DFT results

monoclinic HfO2 in P21/c, #14, silicon substitutional on hafnium next to a magnesium substitutional on hafnium, charge -1, spin 1/2, about C1 symmetry, nucleus: Hf with 7 O at 2.00 to 2.26 Å, 2.2 Å from the atom with the most spin
functional: r2SCAN on HSE06 geometries
remark: this charge is never the stable one; the isotropic part lacks core polarization
isotropic ¹⁷⁷Hf hyperfine coupling a: -19.2 MHz
axial ¹⁷⁷Hf hyperfine coupling b (A∥ = a + 2b): -0.63 MHz

Hf1 O4 Zr1 in Pc, #7, tungsten substitutional on hafnium next to a lanthanum substitutional on zirconium, polar orthorhombic phase, Hf and Zr in alternate (001) planes, charge -1, spin 1, about C1 symmetry, nucleus: Hf with 7 O at 2.05 to 2.24 Å, 3.5 Å from the atom with the most spin
functional: DD-PBE0 on HSE06 geometries
remark: hardly checked against measurements for such a metal; the isotropic part lacks core polarization
isotropic ¹⁷⁷Hf hyperfine coupling a: 5.77 MHz
axial ¹⁷⁷Hf hyperfine coupling b (A∥ = a + 2b): 0.32 MHz